First-principles data

Formula  Space group  Method  Electronic mean free path ℓ at room temperature calculated with r²SCAN [nm]
CsRb$_2$  P6$_3$/mmc  phonons alone in r2SCAN, at 300 K  36.5
Pd$_3$TlInS$_2$  R-3m  phonons alone in r2SCAN, at 300 K  10.7
YAl$_2$Si$_2$  P-3m1  phonons alone in r2SCAN, at 300 K  12.0
LiCaCu2Sb2  P-3m1  phonons alone in r2SCAN, at 300 K  9.5
RhPdBe2  Fm-3m  phonons alone in r2SCAN, at 300 K  29.2
NaTl-type LiZn  Fd-3m  phonons alone in r2SCAN, at 300 K  11.9
TiAl$_2$Si  I-4m2  phonons alone in r2SCAN, at 300 K  18.8
Pt$_5$AgSi  P4/mmm  phonons alone in r2SCAN, at 300 K  8.0
Sc$_2$AsTe  P6$_3$/mmc  phonons alone in r2SCAN, at 300 K  7.5
HfZnAl$_2$  P3$_1$21  phonons alone in r2SCAN, at 300 K  21.8
LaRuSi$_3$  I4mm  phonons alone in r2SCAN, at 300 K  6.9
Y$_2$BiPo  R-3m  phonons alone in r2SCAN, at 300 K  6.8
SrPdAs  P6$_3$/mmc  phonons alone in r2SCAN, at 300 K  5.5
Na$_4$IrGe  P4/nmm  phonons alone in r2SCAN, at 300 K  22.0
PbNbS$_2$  P-6m2  phonons alone in r2SCAN, at 300 K  13.9
CaIn$_3$  Pm-3m  phonons alone in r2SCAN, at 300 K  9.5
CsScPd$_5$Te$_2$  P4/mmm  phonons alone in r2SCAN, at 300 K  6.1
Ca$_2$Pt$_2$Be  Immm  phonons alone in r2SCAN, at 300 K  13.6
Mo3SiP2  P-62m  phonons alone in r2SCAN, at 300 K  7.1
BaZn2GeSi  I4mm  phonons alone in r2SCAN, at 300 K  11.4
rock-salt ScBi  Fm-3m  phonons alone in r2SCAN, at 300 K  28.9